First-principles data

When a Cl atom occupying a Se lattice site (Cl(Se)) (site 1 of 3) in SnPtSSe3 [P3m1] (1 out of 12) is calculated with PBE+D3(BJ), the substitution energy is 0.33 eV. When a Ti atom occupying a Hf lattice site (Ti(Hf)) in ordered Hf0.5Zr0.5O2 [Cmmm] (1 out of 4) is calculated with SevenNet-0 (machine-learned potential), the substitution energy is 1.79 eV. We ran DFT (r2SCAN) on a Ge atom occupying an Al lattice site (Ge(Al)) (site 1 of 2) in ordered Sc0.5Al0.5N [Cm] (1 out of 9) and found that its substitution energy is 3.89 eV. When a Se atom occupying a N lattice site (Se(N)) in ferroelectric sodium nitrite (1 out of 8) is calculated with DFT (PBE) (remark: doubtful: it includes the strain energy of another functional's geometry), the substitution energy is 0.51 eV. When a Mn atom occupying a W lattice site (Mn(W)) in ordered W0.5Mo0.5Si2 [P4/mmm] (1 out of 4) is calculated with DFT (PBE), the substitution energy is 0.40 eV. We ran DFT (PBE) on Mo substituting for Ti in ZrTiSi4 [Amm2] (1 in 5) (remark: doubtful: it includes the strain energy of another functional's geometry) and found that its substitution energy is 1.46 eV. When N substituting for C (site 5 of 5) in Sn2Si3C5 [P3m1] (1 in 15) is calculated with AM05 (remark: doubtful: it includes the strain energy of another functional's geometry), the substitution energy is -0.25 eV. When a P atom occupying a C lattice site (P(C)) in titanium tantalum carbide (TiTaC2) [R-3m] (1 out of 14) is calculated with BLYP (remark: doubtful: it includes the strain energy of another functional's geometry), the substitution energy is 1.84 eV. When a Sb atom occupying a Te lattice site (Sb(Te)) (site 3 of 3) in ordered W0.5Mo0.5Se0.5Te1.5 [P3m1] (1 out of 12) is calculated with PET-OMat-S (machine-learned potential) (remark: doubtful: it includes the strain energy of another functional's geometry), the substitution energy is 0.94 eV. When a H atom occupying a N lattice site (H(N)) in titanium nitride (1 out of 16) is calculated with DFT (r2SCAN), the substitution energy is 2.78 eV. When a Ga atom occupying a Zn lattice site (Ga(Zn)) in ordered Mg0.5Zn0.5Se [R3m] (1 out of 7) is calculated with DFT (PBE), the substitution energy is 1.13 eV. When Sb substituting for Mo in NbMoS2Se2 [P-6m2] (1 in 4) is calculated with PBE+D3(BJ), the substitution energy is 4.29 eV. We ran PBE+D3(BJ) on a N atom occupying a Si lattice site (N(Si)) (next to 1 C) in Si7C [P-43m] (1 out of 28) (remark: doubtful: it includes the strain energy of another functional's geometry) and found that its substitution energy is -1.20 eV. When a Bi atom occupying a Te lattice site (Bi(Te)) (site 3 of 4) in ordered W0.75Mo0.25Te2 [Pmm2] (1 out of 16) is calculated with PET-MAD-S 1.6+D3(BJ) (machine-learned potential), the substitution energy is 0.94 eV. We ran r2SCAN+D4 on a Sb atom occupying a Cd lattice site (Sb(Cd)) (site 2 of 4) in ordered CdSe0.75Te0.25 [P3m1] (1 out of 16) (remark: doubtful: it includes the strain energy of another functional's geometry) and found that its substitution energy is 2.61 eV. When Cu substituting for Ni in NiB [Cmcm] (1 in 12) is calculated with DFT (PBEsol), the substitution energy is 1.36 eV.